Compound	Symmetry	Case	Theory	Shortest O-Zr distance [Å]	Distance of O from the nearest ideal Zr site [Å]	Length of O's hop [Å]
zirconium	P63/mmc	diffusion of interstitial oxygen, at the top of the highest barrier on the 3D diffusion pathway, 3 Zr neighboring O	r2SCAN meta-GGA	2.04	1.86	2.26